DFT results

crystal	symmetry	observed	method	remark	E$_{form}$ [eV per atom]
intermetallic Zr$_{3}$Li$_{3}$Cu$_{2}$	P$\bar{6}$2m, #189	-	HSE06	-	0.19
potassium sodium hexafluorosilicate	P312, #149	-	MS1	-	-3.09
intermetallic TiRhPdCu	Pmmm, #47	-	PET-OMat-S (machine-learned potential)	-	-0.55
MgScZr2C	P4/mmm	-	HSE06	doubtful: it includes the strain energy of another functional's geometry	-0.43
Ag$_{2}$AcBSe$_{3}$S	P1, #1	-	HSE06	doubtful	-0.89
lanthanum aluminum indium telluride (La$_{2}$AlIn$_{3}$Te$_{6}$)	Cm, #8	-	HSE06	doubtful: it includes the strain energy of another functional's geometry	-0.86
InPS3Se	P1	-	PBEsol+D3(BJ)	doubtful: it includes the strain energy of another functional's geometry	-0.39
Rh5CuAl4	P4/mmm	-	LDA	doubtful: it includes the strain energy of another functional's geometry	-0.89
intermetallic WRh$_{2}$Al	P4/mmm, #123	-	LDA	-	-0.65
intermetallic TiCr$_{3}$	Immm, #71	-	r²SCAN	-	0.23
InGa3P2Sb2	Pm	-	PET-OMat-S (machine-learned potential)	-	-0.16
Ge$_{5}$S$_{4}$Te	I$\bar{4}$m2, #119	-	r²SCAN	-	0.10
InGaAsSb	Pmn21	-	SCAN+rVV10	doubtful: it includes the strain energy of another functional's geometry	-0.19
indium gallium aluminum arsenide (InGa$_{2}$AlAs$_{4}$)	R3m, #160	-	SCAN	-	-0.39
hafnium zirconium nitride (HfZr$_{3}$N)	Pm$\bar{3}$m, #221	-	HSE06	doubtful: it includes the strain energy of another functional's geometry	-0.74
KLi2PO3S	Cm	-	LDA	doubtful: it includes the strain energy of another functional's geometry	-2.22
Al$_{3}$In$_{3}$Sb$_{5}$As	P3m1, #156	-	r²SCAN	-	-0.26
germanium dioxide	Pa$\bar{3}$, #205	GeO2 (phase not stated): formation enthalpy -580 kJ/mol, or -2.004 eV/atom (298 K)	LDA	-	-1.83
cesium palladium hydride (Cs$_{2}$PdH$_{6}$)	Fm$\bar{3}$m, #225	-	MS1	-	-0.31
lanthanum palladium copper germanide (La$_{2}$PdCuGe$_{2}$)	P$\bar{6}$m2, #187	-	PET-OMat-S (machine-learned potential)	-	-0.80
intermetallic SrPt$_{3}$Tl$_{2}$	P6/mmm, #191	-	PET-MAD-S 1.6 (machine-learned potential)	-	-0.41
calcium metavanadate	C2/m, #12	formation enthalpy -2330 kJ/mol (298 K)	RPA@r²SCAN	doubtful: it includes the strain energy of another functional's geometry	-2.66
MgLaAgAu	R3m	-	vdW-DF-cx	-	-0.49
BAl$_{3}$P$_{3}$As	Pm, #6	-	r²SCAN+SOC	-	-0.44
palladium zinc selenide (Pd$_{5}$ZnSe)	P4/mmm, #123	-	r²SCAN	-	-0.35
tantalum platinum nitride (Ta$_{3}$PtN)	Pmmm, #47	-	PBEsol	-	-0.71
GdSiO	C2/m, #12	-	SevenNet-l3i5 (machine-learned potential)	-	-2.21
Al$_{2}$Ga$_{3}$N$_{4}$P	R3m, #160	-	PET-OMAD-S (machine-learned potential)	-	-0.74
intermetallic Ba$_{2}$PtCu	Amm2, #38	-	MACE-MPA-0 (machine-learned potential)	-	-0.42
Hf2V4CN5	P3m1	-	PET-MAD-S 1.6 (machine-learned potential)	-	-1.28
NbTaSrBa$_{3}$S$_{9}$	P3m1, #156	-	MACE-MPA-0 (machine-learned potential)	-	-1.50
cadmium nickel tin selenide (CdNiSnSe$_{4}$)	I$\bar{4}$, #82	-	PBEsol	not the ground state	-0.25